DFT results

crystal & case & method & remark & result \\
\hline
amorphous In-Ga-Zn-O (In:Ga:Zn = 5:1:6) & Zn atom (neighbours O at 1.97, 2.01 and 2.01 Å; H at 1.66 Å; nearest metal Zn at 2.85 Å; 1.66 Å from the defect) at an O vacancy holding two H (charge 0; as two H on metals; the missing O was bonded to 4 Zn; nearest metals Zn at 1.9 Å, Zn at 1.9 Å, Zn at 1.9 Å, Zn at 2.2 Å and Ga at 3.5 Å) & r2SCAN & such values missed their lab check; a learned potential made the glass & quadrupole coupling C_Q of ⁶⁷Zn 33.1 MHz; field-gradient asymmetry η 0.32 \\
B-site Hf substitutional in a freestanding hexagonal BN sheet & - & dielectric-dependent range-separated hybrid r²SCAN & such values missed their lab check & transition level above valence band (+1/0) 3.06 eV; transition level relative to the vacuum level (+1/0) -4.79 eV \\
a-In-Ga-O (cation ratio In:Ga = 2:1) & O atom (bonded to 2 In and 1 Ga; 2.83 Å from the defect) at an O vacancy holding one H (charge -1; as H on metal; the missing O was bonded to 2 In and 2 Ga; nearest metals In at 1.6 Å, In at 2.0 Å, Ga at 2.2 Å, Ga at 3.0 Å and Ga at 3.3 Å) & HSE06 on r²SCAN geometries & such values missed their lab check; a learned potential made the glass; it may ionize in a larger cell; metals trap two of the electrons, and in HSE06 such forms are almost never as stable as charge +1; includes a lasting rearrangement of the glass & quadrupole coupling C_Q of ¹⁷O 4.84 MHz \\
single Ti atom adsorbed on Al(111) at a biaxial strain of −3% & - & transition-state theory on RPBE with r²SCAN+rVV10's prefactor & not checked against measurements; functionals disagree on its spin & rate per path of hopping in the easiest direction (25 °C) 1.4e+10 s⁻¹; rate per path of hopping in the easiest direction (100 °C) 4.2e+10 s⁻¹; rate per path of hopping in the easiest direction (250 °C) 1.5e+11 s⁻¹ \\